DFT results

near-interface oxygen vacancy in a-SiO2/a-InGaZnO4, structural model 2, a-InGaZnO4 side, 3.4 Å from interface 2, local coordination 1 Ga + 1 In + 1 Zn | HISS (remark: one site in one model; shallow levels aren't counted; includes a wider rearrangement of the stack; a lower structure may be missing) | stable charge with the Fermi level at the VBM of amorphous InGaZnO4: 2 e | stable charge with the Fermi level at the CBM of amorphous InGaZnO4: 0.00 e